DFT results

Fe3CoNi (11-20) surface in R3m, No. 160, 4.9 Å thin film
functional: GGA-PBEsol
remark: not the ground state
density of states within about 0.2 eV of the Fermi energy: 1.070 states/eV per atom
spin polarization near the Fermi level: -60.69 %
largest local magnetic moment (spin contribution): 2.928 μB

Mg4Au3Ga (110) surface in P4/mmm, No. 123, 4.6 Å thin film
functional: LDA
density of states within about 0.2 eV of the Fermi energy: 0.422 states/eV per atom

AgCuAl3 in I4mm, (110) surface, 7.9 Å film
functional: r²SCAN
density of states within about 0.2 eV of the Fermi energy: 0.416 states/eV per atom

Y2PdAg (110) surface in P4/mmm, No. 123, 9.9 Å thin film
functional: r²SCAN
remark: doubtful
density of states within about 0.2 eV of the Fermi energy: 0.636 states/eV per atom